Simulation summary

Task: estimate the r²SCAN result for Ag2Pd [I4/mmm].
Answer: DOS at E_F 0.35 per eV per atom

Q: What does r²SCAN give for BrCl2Li6N [C2/m]?
A: The distance to the convex hull is 29 meV/atom, the cohesive energy E_c is 3.16 eV/atom and the crystallographic density D_x is 2.01 g cm⁻³.